Au_Nb in a-NbN, averaged over sites / DFT (r2SCAN) (remark: a learned potential made the glass) / q_Bader(Au) -0.56 e / Bader atomic volume of Au 20.3 Å3 / magnetic moment per Au atom 0 μ_B / nearest-neighbor distance of Au 2.38 Å
TiTaN2 [I41/amd], Au dopant on a Ti site, alloy with an ordered atomic arrangement / DFT (r2SCAN) / Au Bader charge 0.28 e / μ(Au) 0 μ_B / defect relaxation volume 9.3 Å3 / d_min(Au-N) 2.11 Å